First-principles data

When TlCl in Fm-3m is calculated with PBE+SOC, the calculated band-gap energy is 2.30 eV. As measured, TlCl (Pm-3m) has a band gap of 3.22 eV (indirect).

When LiNbTeO6 in R3 is calculated with DFT (PBE), the softest optical mode frequency at q = 0 (negative if unstable) is 159.4 cm-1, the average ε∞ is 5.272, the direction-averaged n(0) is 2.296 and the birefringence n∥ − n⊥ relative to the optic axis is 0.056.

We ran PET-MAD-S 1.6 (machine-learned potential) on RuSi2 in Fm-3m (remark: without LO-TO splitting) and found that its highest phonon wavenumber at q = 0 (without LO–TO splitting) is 255 cm-1.

We ran DFT (PBEsol) on ordered Zn0.5Hg0.5S in P4/mmm and found that its density of states N(E) averaged over approximately EF ± 0.2 eV is 0.259 states/eV per atom and its average Fermi velocity is 7.018 10⁵ m/s.